{"compound": "BaMo2O12P3", "space_group": "Cc", "method": "r²SCAN+U", "maximum spin polarization of the current over all directions [%]": 0.0, "maximum altermagnetic splitting ΔE_max [eV]": 0.00, "mean altermagnetic band splitting [eV]": 0.000, "stabilization energy of the best altermagnetic state over the best non-altermagnetic state [meV per magnetic atom]": -2.3}
{"compound": "Ba2Mn2NiO5", "space_group": "I-4m2", "method": "r²SCAN", "maximum spin polarization of the current over all directions [%]": 0.0, "maximum altermagnetic splitting ΔE_max [eV]": 0.00, "mean altermagnetic band splitting [eV]": 0.000}